{"compound": "hexagonal SiP (silicon phosphide)", "space_group": "#186", "method": "LDA", "remark": "doubtful: it includes the strain energy of another functional's geometry", "formation energy [eV/atom]": 0.0, "experiment": "SiP (Cmc21): formation enthalpy = -61.9 kJ/mol (298 K)"}
{"compound": "SiSe2", "space_group": "I-42d", "method": "r2SCAN+D3(BJ)", "formation energy [eV/atom]": -0.5, "experiment": "SiSe2 (phase not stated): formation enthalpy = -177.6 kJ/mol (single crystal, 298.15 K, fluorine combustion calorimetry)"}